Computed values

[DD-RSH-CAM] ordered Mg₀.₅Hg₀.₅Te (space group I4̄2d, #122), under 2 GPa pressure: theoretical smallest direct gap = 1.936 eV
[DD-RSH-CAM] CsIF₆ (space group R3̄m, #166): theoretical smallest direct gap = 7.994 eV
[GLLB-SC] Cs₂TlInF₆ (space group Fm3̄m, #225): theoretical smallest direct gap = 7.271 eV
[r²SCAN] CsK3Cl4 (space group Cmmm): theoretical smallest direct gap = 5.557 eV
[B3PW91] GaB3As3Sb (space group P3m1): theoretical smallest direct gap = 1.442 eV
[SCAN0] ordered In₀.₇₅Al₀.₂₅N (space group Cm, #8), cell parameters taken from Ga₃AlN₄ (remark: doubtful): theoretical smallest direct gap = 1.598 eV
[GGA-PBEsol] Y2TeSeF2 (space group C2/m), +0.5% biaxial strain in the (010) plane: theoretical smallest direct gap = 0.749 eV
[HSE] Ag₂HgGeTe₄ (space group I4̄2m, #121): theoretical smallest direct gap = 0.209 eV